First-principles data

Calculations on the aqueous cleavage of the Si-C bond of Si(OH)3-CH2SiH3 (a cluster model of SiC or SiCO) by water (4 further explicit waters, in pure water, associative path) with PBE0-D3(BJ)/SMD//B3LYP-D4 (remark: this method missed its lab check; the change with temperature is unreliable) yield a decadic logarithm of the Eyring–Polanyi rate per bond in s⁻¹ at 80 °C in neat water of -14.3 and a decadic logarithm of the Eyring–Polanyi rate per bond in s⁻¹ at 160 °C in neat water of -11.3.
With ωB97M-V/C-PCM//B3LYP-D4, we obtain for the oxidative reaction of the HO2⁻ ion with the Ge–Ge linkage of Ge(GeH3)3–GeH3 (a molecular model of germanium) in aqueous medium (3 further explicit waters, etchant at 1 mol/L, multistep oxidation) (remark: this method missed its lab check; the change with temperature is unreliable; ωB97M-V's barriers for Ge and SiGe are far above those from measured etch rates) a log10 of the Eyring rate constant per bond (s⁻¹) at 80 °C and 1 M etchant of -3.5.